[ωB97M-V/C-PCM//B3LYP-D4] cleavage of the Si–N bond of the silicon nitride cluster model SiF3-N(SiH3)2 by H3PO4 in aqueous solution, 3 additional explicit H₂O, etchant at 1 mol L⁻¹, associative reaction path (remark: this method missed its lab check; the change with temperature is unreliable; ωB97M-V's Si-N barriers are far below those from measured etch rates): lg(k/s⁻¹) per bond from Eyring theory at 80 °C and c(etchant) = 1 mol/L = 4.0, lg(k/s⁻¹) per bond from Eyring theory at 160 °C and c(etchant) = 1 mol/L = 3.5